Simulation summary

Compound	Symmetry	Case	Method	Remark	Result
cubic Ni₄InGe₃	Im3̄m	-	r²SCAN	-	density of states within about 0.2 eV of the Fermi level 0.450 states/eV per atom
Y2RhAuAl4	Amm2	-	PET-OMAD-S (machine-learned potential)	-	formation energy -0.78 eV per atom
tetragonal KBiTi₂O₆	P4mm	-	HSE06	doubtful: it relaxed to a cell whose proportions differ from the given one's by over 8%	formation energy -2.51 eV per atom
orthorhombic Au₃Zn₂Al	Cmmm	at 7.5 GPa	r²SCAN	-	volume 15.0 Å³ per atom
monoclinic MoRh	P2₁/m	-	WC	-	density of states within about 0.2 eV of the Fermi level 0.782 states/eV per atom; mean Fermi velocity 5.020 10⁵ m/s
Ba3OS2	P-3m1	+2.4% uniaxial strain along [1-100]	MACE-MPA-0 (machine-learned potential)	-	energy relative to the unstrained cell 1.858 meV/atom; uniaxial stress, positive in tension 0.810 GPa
triclinic BaAu₂HfSe₃S	P1	-	BEEF-vdW	-	hole mass (harmonic mean over directions) 0.825 m_e
cubic AlNbO₄	F4̄3m	-	TASK	-	mean electron effective mass 2.87 electron masses
orthorhombic KNa₂P	Pmmn	+1.5% biaxial strain in the (001) plane, other dimensions held	PET-OMAD-S (machine-learned potential)	without LO-TO splitting	highest zone-center phonon frequency 223 cm⁻¹
rhombohedral SrLaAsS	R3m	-	vdW-DF-cx	-	elastic constant C13 40.23 GPa; elastic constant C33 91.79 GPa; elastic constant C44 48.25 GPa; Poisson's ratio (Hill average) 0.234; longitudinal speed of sound in a polycrystal 4.760 km/s; transverse speed of sound in a polycrystal 2.803 km/s
rhombohedral BiAlF₆	R3̄	-	HSE06	-	computed band gap 7.16 eV
Ca3ZnO4	I4/mmm	-	rigid-ion Morse (force field)	-	shear modulus (Hill average) 71.74 GPa; Young's modulus (Hill average) 181.1 GPa; elastic constant C11 260.5 GPa; elastic constant C12 48.70 GPa; elastic constant C13 59.22 GPa; elastic constant C33 290.8 GPa